Within r2SCAN+rVV10, monoclinic MoCu2 (space group #15) is found to have a formation energy of 0.31 eV per atom.

AuInO2 (space group R-3m) was studied in WC, where its formation energy equals -0.99 eV per atom.

Within GGA-PBEsol, rhombohedral Cd2Hg2SeTe3 (space group #160) is found to have a formation energy of -0.28 eV per atom.

trigonal CaBe2P2 (space group #164) was studied in DFT-LDA, where its formation energy equals -0.80 eV per atom.